Q: What does DD-r²SCAN give for the Si-Al pair (Si_N–Al_Si) in beta-Si3N4 (on the N site with 3 Si neighbours at a mean 1.73 Å, net spin 1 μB at charge +1 and 0 μB at charge 0) (remark: one charge is never the lowest (negative U); the pair isn't bound at some charges; such values missed their lab check)?
A: The emission FWHM at 0 K for electron capture in charge state +1 is 0.62 eV and the emission linewidth at 0 K for hole capture by the 0 charge state is 0.55 eV.

Q: What does HISS give for O vacancy with added S near the amorphous HfO2/amorphous In3GaZn2O8 interface (0.1 Å into the amorphous HfO2 from interface 1) (remark: one site in one model; a metastable level in HSE06; the glass itself may hold the carrier; the defect moves or rebonds away from this site; includes a wider rearrangement of the stack; its depth differs with its charge; the same calculation in HSE06 missed its lab check)?
A: The defect level (+5/+4) above EV of a-In3GaZn2O8 is 0.76 eV and the defect level (+4/+3) above EV of a-In3GaZn2O8 is 2.84 eV.

Task: estimate the r²SCAN+rVV10 result for the band of the Si-O stretch of O bonded to Hf and Si (mixed with the Hf-O stretch of O bonded to Hf and Si; one mode per cell) at the reacting site after the step O-H* + HfI4 → O-HfI3* + HI on α-cristobalite SiO2(101) with 4.9 single silanols per nm² (1.6 nm² cell) (remark: such values missed their lab check in r2SCAN+rVV10; the product may have lower forms).
Answer: harmonic frequency ω 1019 cm^-1 and vibrational wavenumber in the harmonic approximation with hydrogen exchanged for deuterium 1021 cm^-1

Task: estimate the transition-state theory on r²SCAN+rVV10 result for the reaction PHC(CH3)3* → PC(CH3)3* + H* (decomposition of an adsorbed fragment; the group's H moves to a surface Ge atom that is bonded to its site, and its P atom bonds to a surface Ge atom that is bonded to its site) at neighbouring atoms of two dimers in one row (Ge-PHC(CH3)3 and Ge-H) on otherwise clean Ge(001)-2×1 (2.56 nm² cell) (remark: this method missed its lab check on barriers).
Answer: decadic logarithm of the kinetic constant for passing over the barrier, k in s⁻¹, at 300 °C 6.2, decadic logarithm of the kinetic constant for passing over the barrier, k in s⁻¹, at 400 °C 7.2 and decadic logarithm of the kinetic constant for passing over the barrier, k in s⁻¹, at 500 °C 8.0